First-principles data

compound, space group, system, functional, result
hexagonal Nb₃VN₄, P6̄m2, -, DFT (PBE), mean density of states in a window of roughly ±0.4 eV centred on EF 0.304 states/eV per atom
orthorhombic In₂Ga₄P₃Sb₃, Pmm2, "neutral O interstitial defect, 24-atom simulation cell", DFT (PBE), mean density of states in a window of roughly ±0.4 eV centred on EF 0.045 states/eV per atom
orthorhombic MnCoP, Pnma, -, WC, mean density of states in a window of roughly ±0.4 eV centred on EF 0.480 states/eV per atom; spin polarization near EF -22.23 %; maximum atom-resolved spin moment 2.719 μB
HfSn₂STe₄Se, -, 2D sheet, DFT (PBE), mean density of states in a window of roughly ±0.4 eV centred on EF 0.278 states/eV per atom
hcp Zn, P63/mmc, "neutral Zn vacancy, 36-atom cell", DFT (PBE), mean density of states in a window of roughly ±0.4 eV centred on EF 0.221 states/eV per atom
TaVN2, P-6, -, WC, mean density of states in a window of roughly ±0.4 eV centred on EF 0.245 states/eV per atom
Ta3NbSi4C8, P3m1, "neutral Ta vacancy (site 1 of 3), 48-atom cell", DFT (PBEsol), mean density of states in a window of roughly ±0.4 eV centred on EF 0.259 states/eV per atom
Li3Ag, P63/mmc, "Mg substituting for Li, 1 in 18", DFT (PBEsol), mean density of states in a window of roughly ±0.4 eV centred on EF 0.338 states/eV per atom
tetragonal Ba₂RuSnO₆, P4/mmm, "Sb atom occupying a Sn lattice site, substitution level 1/4", DFT (r2SCAN), mean density of states in a window of roughly ±0.4 eV centred on EF 0.181 states/eV per atom; spin polarization near EF -61.58 %
orthorhombic HfW₃O₈, Pmmm, -, DFT (PBE), mean density of states in a window of roughly ±0.4 eV centred on EF 0.455 states/eV per atom
orthorhombic NbW₃Se₈, Pmm2, "neutral Se vacancy defect (site 2 of 4), 24-atom simulation cell", LAK, mean density of states in a window of roughly ±0.4 eV centred on EF 0.166 states/eV per atom
TaMoN, P4/nmm, -, DFT (PBE), mean density of states in a window of roughly ±0.4 eV centred on EF 0.286 states/eV per atom